1. Sc-doped rutile TiO2 with 2 Sc replacing Ti and 1 O vacancy per 16 formula units, most stable configuration found, fully relaxed cell, P1 symmetry: r2SCAN+rVV10 (remark: not checked against measurements; the rutile cell can't hold a distortion that may lower it) mean distance between titanium and its coordinating neighbours 1.936 Å, shortest Ti–ligand distance 1.761 Å, ECoN(Ti) 5.5, maximum deviation of titanium from its ideal crystallographic position 0.41 Å, mean distance between scandium and its coordinating neighbours 2.089 Å, shortest Sc–ligand distance 2.055 Å
2. rutile TiO2–SnO2 with (001) superlattice ordering, 2/2 cation-plane stacking, zero stress, P-421m symmetry: r2SCAN+rVV10 (remark: not checked against measurements) mean distance between titanium and its coordinating neighbours 1.964 Å, shortest Ti–ligand distance 1.935 Å, ECoN(Ti) 6, maximum deviation of titanium from its ideal crystallographic position 0.05 Å, mean distance between tin and its coordinating neighbours 2.056 Å, shortest Sn–ligand distance 2.035 Å
3. anatase TiO2 with 1 Mg for Ti and 1 O vacancy in 12 formula units, lowest arrangement found, stress-free, space group P1: r2SCAN+rVV10 (remark: not checked against measurements) mean distance between titanium and its coordinating neighbours 1.926 Å, ECoN(Ti) 5.6, mean distance between magnesium and its coordinating neighbours 1.987 Å, ECoN(Mg) 4.9
4. rutile TiO2 with 1 Sr for Ti and 1 O vacancy in 8 formula units, lowest arrangement found, stress-free, space group Cm: r2SCAN+rVV10 (remark: not checked against measurements) mean distance between titanium and its coordinating neighbours 1.900 Å, shortest Ti–ligand distance 1.711 Å, ECoN(Ti) 4.9, maximum deviation of titanium from its ideal crystallographic position 0.61 Å, mean distance between strontium and its coordinating neighbours 2.439 Å, shortest Sr–ligand distance 2.369 Å
5. anatase TiO2 with 1 Pb for Ti and 1 O vacancy in 16 formula units, lowest arrangement found, stress-free, space group Pm: r2SCAN+rVV10 (remark: not checked against measurements) mean distance between titanium and its coordinating neighbours 1.936 Å, shortest Ti–ligand distance 1.754 Å, ECoN(Ti) 5.7, maximum deviation of titanium from its ideal crystallographic position 0.41 Å, mean distance between lead and its coordinating neighbours 2.298 Å, shortest Pb–ligand distance 2.228 Å
6. Ti-site co-substituted α-PbO2-type TiO2 (1 Be + 2 Ta, 8-f.u. cell), most stable configuration found, fully relaxed cell, P1 symmetry: r2SCAN+rVV10 (remark: not checked against measurements; the α-PbO2-type cell is partly reconstructed; the α-PbO2-type cell's phonons weren't tested) mean distance between titanium and its coordinating neighbours 1.933 Å, ECoN(Ti) 5.3, mean distance between beryllium and its coordinating neighbours 1.652 Å, ECoN(Be) 3.7, mean distance between tantalum and its coordinating neighbours 1.969 Å, ECoN(Ta) 5.7
7. rutile TiO2, (101)-oriented film, 25% of the strain needed to match SnO2, P1 symmetry: r2SCAN+rVV10 (remark: not checked against measurements; its symmetry isn't settled) mean distance between titanium and its coordinating neighbours 1.958 Å, shortest Ti–ligand distance 1.904 Å, ECoN(Ti) 5.9, maximum deviation of titanium from its ideal crystallographic position 0.07 Å, maximum deviation of oxygen from its ideal crystallographic position 0.01 Å
8. anatase TiO2 with 1 Ge for Ti in 8 formula units, stress-free, space group P-42m: r2SCAN+rVV10 (remark: not checked against measurements) mean distance between titanium and its coordinating neighbours 1.944 Å, shortest Ti–ligand distance 1.923 Å, ECoN(Ti) 6, maximum deviation of titanium from its ideal crystallographic position 0.02 Å, mean distance between germanium and its coordinating neighbours 1.894 Å, shortest Ge–ligand distance 1.891 Å
9. rutile TiO2 with 1 Zn for Ti and 1 O vacancy in 16 formula units, lowest arrangement found, stress-free, space group Cm: r2SCAN+rVV10 (remark: not checked against measurements) mean distance between titanium and its coordinating neighbours 1.943 Å, shortest Ti–ligand distance 1.747 Å, ECoN(Ti) 5.7, maximum deviation of titanium from its ideal crystallographic position 0.34 Å, mean distance between zinc and its coordinating neighbours 1.997 Å, shortest Zn–ligand distance 1.939 Å
10. magnesium- and fluorine-doped TiO2 of the α-PbO2 type (1 Mg in place of titanium and 2 F in place of oxygen in 8 formula units), most stable configuration found, fully relaxed cell, C2 symmetry: r2SCAN+rVV10 (remark: not checked against measurements; the α-PbO2-type cell's phonons weren't tested) mean distance between titanium and its coordinating neighbours 1.931 Å, ECoN(Ti) 5.4, mean distance between magnesium and its coordinating neighbours 2.014 Å, ECoN(Mg) 5.9
11. anatase TiO2:Sc,Ta (1 Sc and 1 Ta at Ti sites, 16-formula-unit cell), stress-free Pmm2 phase, lowest-energy configuration sampled: r2SCAN+rVV10 (remark: not checked against measurements) mean distance between titanium and its coordinating neighbours 1.948 Å, ECoN(Ti) 5.9, mean distance between scandium and its coordinating neighbours 2.046 Å, ECoN(Sc) 5.9, mean distance between tantalum and its coordinating neighbours 1.963 Å, ECoN(Ta) 5.9
12. anatase TiO2:Y,Ta (1 Y and 1 Ta at Ti sites, 16-formula-unit cell), most stable configuration found, fully relaxed cell, P1 symmetry: r2SCAN+rVV10 (remark: not checked against measurements) mean distance between titanium and its coordinating neighbours 1.946 Å, shortest Ti–ligand distance 1.806 Å, ECoN(Ti) 5.8, maximum deviation of titanium from its ideal crystallographic position 0.17 Å, mean distance between yttrium and its coordinating neighbours 2.163 Å, shortest Y–ligand distance 2.121 Å
13. anatase polymorph of TiO2, Imma-symmetry film with +0.5% equibiaxial strain in the (100) plane: r2SCAN+rVV10 (remark: not checked against measurements) mean distance between titanium and its coordinating neighbours 1.948 Å, shortest Ti–ligand distance 1.925 Å, ECoN(Ti) 6, maximum deviation of titanium from its ideal crystallographic position 0.01 Å, maximum deviation of oxygen from its ideal crystallographic position 0.01 Å
14. rutile-type TiO2 with 2 Ga and 1 W substituted on the Ti sublattice per 8-formula-unit cell, most stable configuration found, fully relaxed cell, C2 symmetry: r2SCAN+rVV10 (remark: not checked against measurements) mean distance between titanium and its coordinating neighbours 1.945 Å, shortest Ti–ligand distance 1.847 Å, ECoN(Ti) 5.7, maximum deviation of titanium from its ideal crystallographic position 0.14 Å, mean distance between tungsten and its coordinating neighbours 1.908 Å, shortest W–ligand distance 1.852 Å
15. anatase TiO2 with 2 Al for Ti and 1 O vacancy in 16 formula units, one quasi-random cell, stress-free, space group P1: r2SCAN+rVV10 (remark: not checked against measurements) mean distance between titanium and its coordinating neighbours 1.932 Å, ECoN(Ti) 5.7, mean distance between aluminum and its coordinating neighbours 1.868 Å, ECoN(Al) 5.5
16. a (100) superlattice of rutile TiO2 and ZrO2, 3 and 3 cation planes in turn, stress-free, space group P2: r2SCAN+rVV10 (remark: not checked against measurements) mean distance between titanium and its coordinating neighbours 1.932 Å, shortest Ti–ligand distance 1.843 Å, ECoN(Ti) 5, maximum deviation of titanium from its ideal crystallographic position 0.28 Å, mean distance between zirconium and its coordinating neighbours 2.086 Å, shortest Zr–ligand distance 2.070 Å
17. tellurium-alloyed rutile TiO2 containing 1 Te in place of Ti per 8 formula units, stress-free, space group Cm: r2SCAN+rVV10 (remark: not checked against measurements) mean distance between titanium and its coordinating neighbours 1.957 Å, shortest Ti–ligand distance 1.871 Å, ECoN(Ti) 5.8, maximum deviation of titanium from its ideal crystallographic position 0.15 Å, mean distance between tellurium and its coordinating neighbours 2.080 Å, shortest Te–ligand distance 1.933 Å
18. anatase TiO2 with 1 Y for Ti and 1 Cl for O in 8 formula units, lowest arrangement found, stress-free, space group Cm: r2SCAN+rVV10 (remark: not checked against measurements) mean distance between titanium and its coordinating neighbours 1.940 Å, ECoN(Ti) 5.4, mean distance between yttrium and its coordinating neighbours 2.224 Å, ECoN(Y) 5.8
19. a (110) superlattice of rutile TiO2 and SnO2, 2 and 1 cation planes in turn, stress-free, space group P2/m: r2SCAN+rVV10 (remark: not checked against measurements; the rutile cell can't hold a distortion that may lower it) mean distance between titanium and its coordinating neighbours 1.956 Å, shortest Ti–ligand distance 1.843 Å, ECoN(Ti) 5.6, maximum deviation of titanium from its ideal crystallographic position 0.19 Å, mean distance between tin and its coordinating neighbours 2.027 Å, shortest Sn–ligand distance 2.006 Å
20. indium-doped TiO2 anatase (4 In in place of titanium and 2 vacant oxygen sites in 8 formula units), lowest-energy configuration found, relaxed to zero stress, space group C2/m: r2SCAN+rVV10 (remark: not checked against measurements; the anatase cell is partly reconstructed) mean distance between titanium and its coordinating neighbours 1.835 Å, shortest Ti–ligand distance 1.794 Å, ECoN(Ti) 4.1, maximum deviation of titanium from its ideal crystallographic position 0.26 Å, mean distance between indium and its coordinating neighbours 2.170 Å, shortest In–ligand distance 2.110 Å
21. perovskite SrTiO3 with 1 Mg and 2 Ta both substituting for Ti per 8 formula units, most stable configuration found, fully relaxed cell, P1 symmetry: r2SCAN+rVV10 (remark: not checked against measurements; its symmetry isn't settled) mean distance between titanium and its coordinating neighbours 1.952 Å, shortest Ti–ligand distance 1.845 Å, ECoN(Ti) 5.8, maximum deviation of titanium from its ideal crystallographic position 0.11 Å, maximum deviation of oxygen from its ideal crystallographic position 0.32 Å
22. anatase-type TiO2 doped with 1 Ti-site Sb and 1 O-site N per 8 formula units, lowest in energy of the arrangements tried, relaxed to σ_ij = 0, Cm space group: r2SCAN+rVV10 (remark: not checked against measurements) mean distance between titanium and its coordinating neighbours 1.952 Å, ECoN(Ti) 5.9, mean distance between antimony and its coordinating neighbours 1.987 Å, ECoN(Sb) 6
23. anatase TiO2 with 1 Ti replaced by Mg plus 1 Mg interstitial per 8 f.u., most stable configuration found, fully relaxed cell, P1 symmetry: r2SCAN+rVV10 (remark: not checked against measurements) mean distance between titanium and its coordinating neighbours 1.945 Å, shortest Ti–ligand distance 1.784 Å, ECoN(Ti) 5.7, maximum deviation of titanium from its ideal crystallographic position 0.22 Å, mean distance between magnesium and its coordinating neighbours 2.007 Å, shortest Mg–ligand distance 1.945 Å
24. rutile TiO2 with 1 Al for Ti and 1 P for Ti in 8 formula units, lowest arrangement found, stress-free, space group P1: r2SCAN+rVV10 (remark: not checked against measurements) mean distance between titanium and its coordinating neighbours 1.922 Å, shortest Ti–ligand distance 1.768 Å, ECoN(Ti) 5.2, maximum deviation of titanium from its ideal crystallographic position 0.26 Å, mean distance between phosphorus and its coordinating neighbours 1.555 Å, shortest P–ligand distance 1.535 Å
25. anatase TiO2 with 1 V for Ti and 1 N for O in 8 formula units, lowest arrangement found, stress-free, space group Cm: r2SCAN+rVV10 (remark: not checked against measurements) mean distance between titanium and its coordinating neighbours 1.945 Å, shortest Ti–ligand distance 1.829 Å, ECoN(Ti) 5.9, maximum deviation of titanium from its ideal crystallographic position 0.14 Å, mean distance between vanadium and its coordinating neighbours 1.824 Å, shortest V–ligand distance 1.645 Å
26. La-doped rutile TiO2 with 2 La replacing Ti and 1 O vacancy per 16 formula units, most stable configuration found, fully relaxed cell, P1 symmetry: r2SCAN+rVV10 (remark: not checked against measurements; the rutile cell is partly reconstructed; the rutile cell can't hold a distortion that may lower it) mean distance between titanium and its coordinating neighbours 1.918 Å, shortest Ti–ligand distance 1.778 Å, ECoN(Ti) 5.1, maximum deviation of titanium from its ideal crystallographic position 0.62 Å, mean distance between lanthanum and its coordinating neighbours 2.382 Å, shortest La–ligand distance 2.295 Å
27. α-PbO2-type TiO2 with 2 Sc for Ti and 1 Mo for Ti in 8 formula units, lowest arrangement found, stress-free, space group P1: r2SCAN+rVV10 (remark: not checked against measurements; the α-PbO2-type cell's phonons weren't tested) mean distance between titanium and its coordinating neighbours 1.930 Å, ECoN(Ti) 5.3, mean distance between molybdenum and its coordinating neighbours 1.873 Å, ECoN(Mo) 5.1, mean distance between scandium and its coordinating neighbours 2.101 Å, ECoN(Sc) 5.7
28. anatase TiO2:Y,Sb (1 Y and 1 Sb at Ti sites, 8-formula-unit cell), most stable configuration found, fully relaxed cell, P1 symmetry: r2SCAN+rVV10 (remark: not checked against measurements) mean distance between titanium and its coordinating neighbours 1.939 Å, shortest Ti–ligand distance 1.765 Å, ECoN(Ti) 5.7, maximum deviation of titanium from its ideal crystallographic position 0.29 Å, mean distance between yttrium and its coordinating neighbours 2.214 Å, shortest Y–ligand distance 2.137 Å
29. α-PbO2 phase of TiO2 with 1 carbon in place of titanium per 8 formula units, fully relaxed, space group P1: r2SCAN+rVV10 (remark: not checked against measurements; the α-PbO2-type cell's phonons weren't tested) mean distance between titanium and its coordinating neighbours 1.917 Å, ECoN(Ti) 5, mean distance between carbon and its coordinating neighbours 1.291 Å, ECoN(C) 3
30. rutile-phase TiO2 doped substitutionally with 1 Ba in place of Ti and interstitially with 2 H per 8 formula units, lowest in energy of the arrangements tried, relaxed to σ_ij = 0, Cm space group: r2SCAN+rVV10 (remark: not checked against measurements; the rutile cell is partly reconstructed) mean distance between titanium and its coordinating neighbours 1.924 Å, shortest Ti–ligand distance 1.806 Å, ECoN(Ti) 5.2, maximum deviation of titanium from its ideal crystallographic position 0.64 Å, mean distance between barium and its coordinating neighbours 2.547 Å, shortest Ba–ligand distance 2.408 Å
31. brookite TiO2 with 3 Zr for Ti in 8 formula units, one quasi-random cell, stress-free, space group P1: r2SCAN+rVV10 (remark: not checked against measurements; the brookite cell is partly reconstructed; the brookite cell's phonons weren't tested) mean distance between titanium and its coordinating neighbours 1.944 Å, ECoN(Ti) 5.6, mean distance between zirconium and its coordinating neighbours 2.097 Å, ECoN(Zr) 6
32. 180-degree domain wall lying in the (100) plane of tetragonal PbTiO3, under -2% biaxial strain in the plane normal to the polar axis: r2SCAN+rVV10 Ti mean bond length (domain interior) 1.914 Å, Pb mean bond length (domain interior) 2.622 Å, mean Ti bond length at the domain wall 1.912 Å, mean Pb bond length at the domain wall 2.724 Å, d_mean(Pb) at the domain-wall-motion transition state 2.745 Å, d_mean(Ti) at the domain-wall-motion transition state 2.014 Å